DFT results

According to r2SCAN+rVV10, Pd_Mo in free-standing monolayer 2H-MoTe$_{2}$ (remark: such values missed their lab check) has an E(−1/0) - E$_{VBM}$ of 0.86 eV, an E$_{CBM}$ - E(−1/0) of 0.32 eV, a charge-state transition energy E(0/-1) on the absolute vacuum scale of -4.22 eV, an E(−2/−1) - E$_{VBM}$ of 1.58 eV, an E$_{CBM}$ - E(−2/−1) of -0.41 eV and a charge-state transition energy E(-1/-2) on the absolute vacuum scale of -3.50 eV.
At the r2SCAN+rVV10 level, rutile-phase TiO$_{2}$ containing 2 Al in place of Ti and 1 vacant O site per 8 formula units (lowest-energy configuration found, (001) film under +1% biaxial strain, space group Cm) (remark: not checked against measurements) shows an average bond length at the Al sites of 1.879 Å, a shortest bond distance involving aluminum of 1.780 Å, an effective number of neighbours coordinating aluminum of 5.4, a maximum aluminum offset with respect to its site in the ideal structure of 0.29 Å, an average bond length at the Ti sites of 1.929 Å and a shortest bond distance involving titanium of 1.746 Å.
At the PBEsol on r2SCAN+rVV10 geometries level, a free-standing (100) film of 8 cation layers cut from tetragonal (P42/nmc) HfO2 (indexed on a 3.6 × 3.6 × 5.2 Å cell, with 1 NH3 taken up on each face per 37 Å² cell) (remark: not checked against measurements; it may have no barrier to the lower form; rough, as the bare film leaves this phase; only metastable) shows an adsorption energy per NH$_{3}$ relative to the bare film (negative if favorable) of -0.700 eV.
At the RPBE//rev-vdW-DF2 level, the reaction H2* + Br* → HBr* + H* on Mo(321) (remark: not checked against measurements) shows a ΔE of reaction with adsorbates at infinite separation of 1.67 eV.